Simulation summary

| crystal | case | functional | remark | excess energy over the rutile-type (P42/mnm) bulk crystal [meV per cation] |
|---|---|---|---|---|
| freestanding rutile-type TiO2 (P42/mnm) nanosheet with (101) faces and a thickness of 2 cation layers | uncovered surfaces | r²SCAN+rVV10 | not checked against measurements; these methods wrongly put other TiO2 phases below rutile | 1018.3 |